DFT results

Task: estimate the DFT (r2SCAN) result for sodium lithium sulfate (NaLiSO4) (I-4).
Answer: lowest optical phonon frequency at Γ (imaginary shown as negative) 106.7 1/cm

Task: estimate the r2SCAN+D3(BJ) result for C5Sb4 (R3c).
Answer: E_f 1.4 eV/atom

Task: estimate the SevenNet-0 (machine-learned potential) result for Sn3Pb3Se2Te4 (C2/m).
Answer: E_f -0.4 eV/atom

Q: What does DFT (r2SCAN) give for Pt8Co (I4/mmm) (at 10 GPa) (remark: doubtful: two programs disagree under PBEsol)?
A: The magnetic moment is 0.4 Bohr magnetons per atom.

Q: What does hybrid DFT (HSE06) give for FeIr7 (Fm-3m) (remark: not the ground state; doubtful)?
A: The density of states within about 0.2 eV of the Fermi energy is 0.636 states/eV per atom.

Q: What does PET-OMAD-S (machine-learned potential) give for Al4GaNAs4 (Imm2) (at 6 GPa)?
A: The atomic volume is 19 Å³ per atom.

Task: estimate the WC result for Cu4CdSrO6 (Pmm2).
Answer: calculated bandgap 0.0 eV

Q: What does HSE06+D3(BJ) give for SiGeS2Se2 (Imma)?
A: The bulk elastic modulus is 22 GPa.

Q: What does DFT (PBEsol) give for Al2Ga3BAs6 (P3m1)?
A: The elastic constant C44 is 39.56 GPa, the VRH Poisson's ratio is 0.259, the Vickers hardness (empirical model) is 6.572 GPa, the aggregate compressional wave velocity VP is 5.324 km/s, the shear sound speed (polycrystalline) is 3.037 km/s and the elastic-constant Debye temperature TD is 363.0 K.

Q: What does DFT (r2SCAN) give for YPt6B2 (P6/mmm) (on the lattice of CaPt6B2)?
A: The average nearest-neighbor distance is 2.235 Å and the ⟨d⟩ from the Y site to its 12 NNs is 3.088 Å.

Q: What does MACE-MPA-0 (machine-learned potential) give for Al5Cu (C2/m)?
A: The highest Gamma-point phonon wavenumber of the calculated cell is 292.2 1/cm.

Q: What does RPA@r2SCAN give for C4VMo7 (P3m1)?
A: The formation energy referenced to the P-3m1 phases of CV2 and CMo2 is -5.337 meV/atom.

Task: estimate the AM05 result for NiAu (P4/nmm) (remark: doubtful: it includes the strain energy of another functional's geometry).
Answer: E_f 0.1 eV/atom

Task: estimate the DFT (r2SCAN) result for NiNb2 (I4/mcm).
Answer: lowest optical phonon frequency at Γ (imaginary shown as negative) 88.84 1/cm

Task: estimate the hybrid DFT (HSE06) result for Na (Im-3m) (-1.5% biaxial strain in the (111) plane).
Answer: calculated bandgap 0.0 eV
Measurements on unstrained Na (bcc, Im-3m) find a band gap of 0 eV (a metal, no gap).

Q: What does DFT (LDA) give for InHf2Mg (C2/m)?
A: The density of states within about 0.4 eV of the Fermi energy is 0.844 states/eV per atom.